r2SCAN+U+rVV10 gives KNaFe2Br6 in No. 15 a largest spin moment within a sphere of 3.53 μB and a best other order less best altermagnet of -0.4 meV per magnetic atom.
r2SCAN+U predicts that NiSn3(PO4)4 in No. 6 has a largest spin moment within a sphere of 1.74 μB.
r2SCAN predicts that Gd2HgO4 in No. 12 has a largest spin moment within a sphere of 6.85 μB.
r2SCAN+U predicts that ZnNi2WO6 in No. 146 has a largest spin moment within a sphere of 1.68 μB.
r2SCAN predicts that Ac3MnAlS7 in No. 173 has a largest spin moment within a sphere of 4.30 μB, a mean spin splitting in the top 1 eV of filled states of 0.014 eV, a mean spin splitting in the bottom 1 eV of empty states of 0.014 eV and a best other order less best altermagnet of 0.1 meV per magnetic atom.
r2SCAN+U+rVV10 gives CoHPO3·H2O in No. 29 a largest spin moment within a sphere of 2.63 μB, a mean spin splitting in the top 1 eV of filled states of 0.011 eV, a mean spin splitting in the bottom 1 eV of empty states of 0.00 eV and a best other order less best altermagnet of 0.0 meV per magnetic atom.
r2SCAN+rVV10 gives Mn3Pd2Te8 in No. 12 a largest spin moment within a sphere of 4.09 μB.
r2SCAN gives La3Al2Sn2 in No. 71 a largest spin moment within a sphere of 0.20 μB.
r2SCAN predicts that Hf4CoSi in No. 124 has a largest spin moment within a sphere of 0.25 μB.
r2SCAN+rVV10 gives RbTlNpSe3 in No. 11 a largest spin moment within a sphere of 3.03 μB.
r2SCAN gives MoCr4Pt in No. 216 a largest spin moment within a sphere of 0.78 μB, a mean spin splitting in the top 1 eV of filled states of 0.142 eV, a mean spin splitting in the bottom 1 eV of empty states of 0.16 eV, a largest spin polarisation of a current of 17 % and a best other order less best altermagnet of 3.7 meV per magnetic atom.
r2SCAN predicts that TaCo2Ru in No. 123 has a largest spin moment within a sphere of 1.43 μB and a best other order less best altermagnet of -19 meV per magnetic atom.
r2SCAN predicts that HfV2Ni9 in P4/mmm has a largest spin moment within a sphere of 1.15 μB.
r2SCAN predicts that Sc3FeAl3Ge2 in P-62m has a largest spin moment within a sphere of 1.56 μB.
r2SCAN gives Sc2CoPt9 in No. 123 a largest spin moment within a sphere of 2.40 μB.
r2SCAN predicts that Yb2Si2O7 in C2/m has a largest spin moment within a sphere of 0.95 μB.